orthorhombic Hf2TaC3 [Immm]; DFT-r2SCAN; V/N: 11.9 A^3/atom
cubic Zn4SO3 [P-43m], F substitutional on O (FO), substituted fraction x = 1/12; DFT-PBE; lattice parameter along the a axis: 4.851 Å; average nearest-neighbor distance at the 4-coordinate dopant site: 2.293 Å; relative change in mean atomic volume: 2.091 %
Mg2SnSiN4 [I-4]; DFT-HSE06; calculated electronic band gap: 3.27 eV
monoclinic SnPt2Se6 [C2/m], 2D sheet, 1L; DFT (LDA) (remark: doubtful: it includes the strain energy of another functional's geometry); E_form: -0.33 eV atom⁻¹